intermetallic IrAl (Pm-3m, cubic), nitrogen displaced off-center from the iridium lattice site by r2SCAN -> defect relaxation volume (216-site supercell) -2.3 Å3, nearest defect atom–Al distance 1.94 Å, N defect-atom offset from the site center, Δr 1.22 Å, net atomic charge of the N defect atom from Bader analysis -2.21 e
amorphous InGaZnO_x (In/Ga/Zn molar ratio 4/1/1), O atom (bonded to 2 In, 1 Ga and 1 Zn at 1.89 to 2.40 Å), defect-free, quenched sample 3 by r2SCAN (remark: such values missed their lab check; a learned potential made the glass) -> ¹⁷O quadrupole coupling constant (C_Q) 2.00 MHz, ηQ 0.29
CH2CH2OH* → CH2CHOH* + H* on Co(0001) by harmonic transition-state theory on rev-vdW-DF2 (remark: this method missed its lab check on barriers) -> log10 of the forward rate constant in s⁻¹ at 200 °C 10.4, log10 of the forward rate constant in s⁻¹ at 300 °C 10.8, log10 of the forward rate constant in s⁻¹ at 400 °C 11.1, log10(k_rev/s⁻¹) at 300 °C, per site at unit coverages 6.5
TS of the protolysis GeCl4(g) + N2H4(g) → GeCl3NHNH2(g) + HCl(g), singlet path by ωB97X-D3(BJ) -> r(Ge–Cl) for the bond being broken 3.12 Å, Ge-Cl Mayer bond order (breaking bond) 0.22, r(H–N) for the bond being broken 1.15 Å, H-N Mayer bond order (breaking bond) 0.62, r(Ge–N) for the bond being formed 1.91 Å, Mayer's bond order for the nascent germanium-nitrogen bond 0.91
Cl-atom loss on electron ionization of gaseous HfCl4(NH3) (products: HfCl3(NH3)⁺ + Cl + 2 e⁻) by PBE0-D3(BJ)//ωB97X-D3(BJ) (remark: not checked against measurements) -> thermodynamic energy threshold E_thr at 0 K 10.95 eV
[Ti(C6H4O2)(OH)3(H2O)]⁻ in aqueous solution, octahedral, singlet, ligand bound by 2 phenolic O; ligand, in any protonation state: catecholate by B3LYP-D4/C-PCM with 12 explicit outer waters -> mean bond length from Ti to the ligand's phenolic O 2.041 Å, mean titanium–oxygen distance for coordinated OH⁻ 1.867 Å, average Ti–Ow bond distance 2.280 Å, number of H-bonds donated by the solute to the outer waters 5, hydrogen-bond number NHB (donor: outer waters, acceptor: solute) 7
intermetallic SrHg (Pm-3m, cubic), r2SCAN structure by PBEsol -> average Fermi velocity 7.72 ×10⁵ m/s
clean (110) surface of tungsten, C atom (in C8H10O2Ru; bonded to O and Ru, and to 3 W of the surface; C-O 1.31 Å, C-Ru 2.03 Å, C-surface W 2.19 to 2.33 Å) of reacted tricarbonyl(2,3-dimethylbutadiene)ruthenium (split into C8H10O2Ru (on W) and CO (on W)), coverage 0.88 per nm² by r2SCAN ΔSCF on r2SCAN+rVV10 geometries (remark: not checked against measurements; other products may be lower) -> chemical shift ΔEb of the C 1s photoelectron line, aligned to vacuum by adding the pre-adsorption work function and referred to C attached to O and Ru in gas-phase Ru(dmbd)(CO)3 -3.25 eV, initial-state part of the C 1s shift (relative to C bonded to O and Ru in gaseous Ru(dmbd)(CO)3, after adding the adsorbate-free surface's work function) 0.17 eV, final-state (screening) part of the C 1s shift (relative to C bonded to O and Ru in gaseous Ru(dmbd)(CO)3, after adding the adsorbate-free surface's work function) -3.42 eV
amorphous In-Ga-O with In:Ga = 3:1, hydroxyl's O at interstitial H (charge -1; with two electrons trapped on metals) by r2SCAN ΔSCF (remark: a learned potential made the glass; most sites may ionize in a larger cell; some sites aren't minima in HSE06; some sites include a lasting rearrangement of the glass; most sites are probably less stable than at charge +1) -> 1σ of the O 1s CLS (N = 15 sites) 0.45 eV
MoSi2 (molybdenum silicide) (I4/mmm, tetragonal), C11b structure, under a constant hydrostatic pressure of 8 GPa, in shear on (110) along [1-11], other stresses relaxed, stress and strain counted from the hydrostatic state by r2SCAN -> strain enthalpy ΔH at shear strain γ = 1.4% 1.7 meV atom⁻¹, strain enthalpy ΔH at shear strain γ = 3.5% 10.3 meV atom⁻¹, strain enthalpy ΔH at shear strain γ = 7% 40.9 meV atom⁻¹, strain enthalpy ΔH at shear strain γ = 10.5% 90.3 meV atom⁻¹, strain enthalpy ΔH at shear strain γ = 14% 156.3 meV atom⁻¹, strain enthalpy ΔH at shear strain γ = 17.5% 235.8 meV atom⁻¹
bare ruthenium(0001), reaction HfCp(NMe2)3 → Hf(C5H5)(NMe2)2* + NMe2* (HfCp(NMe2)3 = (cyclopentadienyl)tris(dimethylamido)hafnium) at a full inhibitor layer of hexanethiol (bound by HexSH → C6H13S* + ½ H2; 5.7 per nm²), 1.57 nm² cell, gas at 10 Pa by transition-state theory on optB88-vdW//r2SCAN+rVV10 (remark: not checked against measurements; a structure isn't fully relaxed; a surface atom is drawn up, over an unknown barrier; from a constrained structure, not a true saddle; the final products' energy is unknown; the inhibitors move aside, over an unknown barrier; with estimated vibrations) -> log₁₀ of the net reaction rate per surface site (s⁻¹) at 150 °C, side reactions ignored -79.9, log₁₀ of the net reaction rate per surface site (s⁻¹) at 250 °C, side reactions ignored -66.0, log₁₀ of the net reaction rate per surface site (s⁻¹) at 350 °C, side reactions ignored -56.5
Si(001)-(2×1) with all other surface sites capped by H, reaction SiH3Cl(g) → SiH2Cl* + H* (dissociative adsorption; SiH2Cl goes to the Ge atom and H to the Si atom) at the two atoms of one dimer (bare Si and bare Ge), 2.36 nm² cell by RPBE//r2SCAN+rVV10 (remark: r2SCAN+rVV10 missed its lab check on barriers) -> activation energy with respect to the adsorbed reactant 0.28 eV, relative energy of the transition state (zero = separated reactants) 0.29 eV, reverse activation energy 1.73 eV
Mo2N (molybdenum nitride) (I41/amd, tetragonal) by r2SCAN -> average Bader charge of Mo 0.79 e, average Bader charge of N -1.57 e
Ta ad-cluster of 6 atoms on Cu(111), unreacted with the surface by r2SCAN+rVV10 (remark: this method missed its lab check; a larger cell may hold a lower, longer shape) -> energy of the heaped or upright form less the flat-lying form -0.57 eV
dissociation of adsorbed AlH(CH3)I into AlH(CH3)* and I* on Al-terminated Al3Ti(110) by optB88-vdW//rev-vdW-DF2 (remark: the same calculation in rev-vdW-DF2 missed its lab check; the top lies below the separated reactants or products) -> intrinsic activation energy of the surface step, from the adsorbed reactant 0.07 eV, apparent activation barrier, referenced to the gas-phase reactant -1.82 eV
La⁻ production from gas-phase LaF by electron attachment with F atom loss by PBE0-D3(BJ)//ωB97X-D3(BJ) (remark: not checked against measurements; an atom's spin-orbit lowering may be too small) -> thermodynamic energy threshold E_thr at 0 K 6.10 eV
amorphous Si3N4 with surface densities of 4.3 NH2 and 4.3 NH per nm², reaction Ru(tmm)(CO)3 → Ru(tmm)(CO)2* + CO (Ru(tmm)(CO)3 = tricarbonyl(trimethylenemethane)ruthenium) at a full inhibitor layer of benzoic acid (bound by PhCOOH + NH2* → C7H5O2* + NH3; 4.3 per nm²), less one molecule per cell,, 1.16 nm² cell by ωB97M-V//r2SCAN+rVV10 (remark: not checked against measurements; its edge-sharing tetrahedra may be unusually reactive; one patch of a glass that a learned potential made; the slab has a lower form) -> energy change of reaction from isolated reactants to adsorbed products 1.15 eV, E(separated products) − E(separated reactants) 1.32 eV
α-Al2O3, O-Cl pair (O_i–Cl_O), charge +1, C1 symmetry, local vibrational mode: the only one, mainly a stretch of O-O by PBEsol at r2SCAN's lattice (remark: its lab check passed, but had no case like this; the structure may be metastable in r2SCAN) -> harmonic vibrational frequency 1110 1/cm
an isolated pair of neutral B and Ba atoms, lowest electronic state found, relative to the separate atoms by scalar-relativistic Hartree-Fock (remark: not checked against measurements) -> interaction potential at an internuclear distance of 0.15 Å 9164.4 eV, interaction potential at an internuclear distance of 0.2 Å 5318.7 eV, interaction potential at an internuclear distance of 0.25 Å 3303.9 eV, interaction potential at an internuclear distance of 0.3 Å 2181.8 eV, interaction potential at an internuclear distance of 0.35 Å 1524.2 eV, interaction potential at an internuclear distance of 0.4 Å 1110.8 eV
amorphous InGaZnO_x (In/Ga/Zn molar ratio 5/1/3), O atom (bonded to 2 In and 2 Zn at 2.02 to 2.21 Å), defect-free, quenched sample 3 by r2SCAN with semicore states (remark: such values missed their lab check; a learned potential made the glass; the sign means little, as η is near 1) -> ¹⁷O quadrupole coupling constant (C_Q) -2.23 MHz
bcc W(110) / 4 atomic planes of bcc Ta(110) / fcc Cu(111) junction, listed from the bottom up, matched at 7:7:9 surface cells, strained by up to 3.8%, each crystal's close-packed rows turned from the last one's by 0° then 6° by LAK + Landauer transport (remark: the same calculation in r2SCAN missed its lab check on sharp joins of pure metals; an idealized interface) -> areal resistance 4.61 fΩ m², average reflection probability R for electrons incident from the lower W side 74.8 %, R̄ (incident from top Cu) 84.5 %, Landauer G/A 0.1726 ×10¹⁵ S/m²
amorphous In-Ga-Zn oxide (In:Ga:Zn = 1:1:2), O atom (bonded to 1 In and 3 Zn; 2.64 Å from the defect) at an O vacancy holding two H (charge +2; as one H on metal and a hydroxyl; the missing O was bonded to 2 In and 2 Zn; nearest metals In at 2.0 Å, Zn at 2.5 Å, In at 2.8 Å, Zn at 3.1 Å and Zn at 3.5 Å) by r2SCAN (remark: not checked against measurements; a learned potential made the glass; without the cell's charged background, about 0.2 eV higher per unit of positive charge; with the core hole its sign may differ) -> initial-state O 1s core-level binding energy shift relative to the O average in the defect-free film 0.55 eV, initial-state oxygen 1s core-electron binding energy minus that of the same atom without the defect 0.11 eV
P21/c monoclinic phase of Hf0.5Zr0.5O2 with Si dopants occupying 18.8% of cation sites, stress-free, one quasi-random Hf13Zr13Si6O64 cell by r2SCAN+rVV10 (remark: the monoclinic phase is strongly distorted) -> effective coordination of Si atoms 4.8, average length of bonds to Si 1.740 Å, effective coordination of Hf atoms 6.2, average length of bonds to Hf 2.104 Å, effective coordination of Zr atoms 6.2, average length of bonds to Zr 2.112 Å
the gas-phase ion-pair formation e⁻ + AlMe2(PH3) → AlMe2⁻ + PH3⁺ + e⁻ by r2SCAN-D4//ωB97X-D3(BJ) (remark: not checked against measurements) -> thermodynamic energy threshold E_thr at 0 K 9.47 eV